Q: What does r2SCAN with the gap of HSE06, with independent particles give for corundum-type Mg<sub>4</sub>O<sub>9</sub>Ta<sub>2</sub> (space group No. 165)?
A: The extinction coefficient κ of the film at a wavelength of 532 nm is 0.00 and the film refractive index at 532 nm is 1.93.

Q: What does r2SCAN with the gap of HSE06, with independent particles give for magnesium aluminate spinel?
A: The extinction coefficient κ of the film at a wavelength of 532 nm is 0.00 and the film refractive index at 532 nm is 1.68.

Q: What does r2SCAN with the gap of HSE06, with independent particles give for ordered PbZr<sub>0.5</sub>Ti<sub>0.5</sub>O<sub>3</sub> (space group No. 225)?
A: The extinction coefficient κ of the film at a wavelength of 532 nm is 0.00 and the film refractive index at 532 nm is 2.65.

Q: What does r2SCAN with the gap of HSE06, with independent particles give for BaZnOS (space group Cmcm)?
A: The extinction coefficient κ of the film at a wavelength of 532 nm is 0.00 and the film refractive index at 532 nm is 2.22.

Task: estimate the r2SCAN with the gap of HSE06, with independent particles result for Bi<sub>4</sub>O<sub>11</sub>Ta<sub>2</sub> (space group No. 2).
Answer: extinction coefficient κ of the film at a wavelength of 532 nm 0.00 and film refractive index at 532 nm 2.42

Q: What does r2SCAN with the gap of HSE06, with independent particles give for Ba<sub>2</sub>Cu<sub>2</sub>O<sub>3</sub> (space group No. 12)?
A: The extinction coefficient κ of the film at a wavelength of 532 nm is 0.00 and the film refractive index at 532 nm is 2.06.

Task: estimate the r2SCAN with the gap of HSE06, with independent particles result for BBaLiO<sub>3</sub> (space group No. 14).
Answer: extinction coefficient κ of the film at a wavelength of 532 nm 0.00 and film refractive index at 532 nm 1.74

Task: estimate the r2SCAN with the gap of HSE06, with independent particles result for O<sub>7</sub>Ta<sub>2</sub>Th (space group No. 12).
Answer: extinction coefficient κ of the film at a wavelength of 532 nm 0.00 and film refractive index at 532 nm 2.20

Q: What does r2SCAN with the gap of HSE06, with independent particles give for N<sub>2</sub>SrTi (space group No. 129)?
A: The extinction coefficient κ of the film at a wavelength of 532 nm is 0.34 and the film refractive index at 532 nm is 2.75.

Task: estimate the r2SCAN with the gap of HSE06, with independent particles result for Ca3Al2N4 (space group C2/c).
Answer: extinction coefficient κ of the film at a wavelength of 532 nm 0.00 and film refractive index at 532 nm 2.26

Task: estimate the r2SCAN with the gap of HSE06, with independent particles result for Ba<sub>2</sub>CaO<sub>6</sub>Te (space group No. 225).
Answer: extinction coefficient κ of the film at a wavelength of 532 nm 0.00 and film refractive index at 532 nm 1.91

Q: What does r2SCAN with the gap of HSE06, with independent particles give for Au<sub>2</sub>BaO<sub>4</sub> (space group No. 88)?
A: The extinction coefficient κ of the film at a wavelength of 532 nm is 0.00 and the film refractive index at 532 nm is 2.43.

Task: estimate the r2SCAN with the gap of HSE06, with independent particles result for BiRbTe<sub>3</sub>Zn (space group No. 63).
Answer: extinction coefficient κ of the film at a wavelength of 532 nm 1.21 and film refractive index at 532 nm 3.69

Q: What does r2SCAN with the gap of HSE06, with independent particles give for O<sub>8</sub>Pb<sub>5</sub>Te (space group No. 14)?
A: The extinction coefficient κ of the film at a wavelength of 532 nm is 0.00 and the film refractive index at 532 nm is 2.37.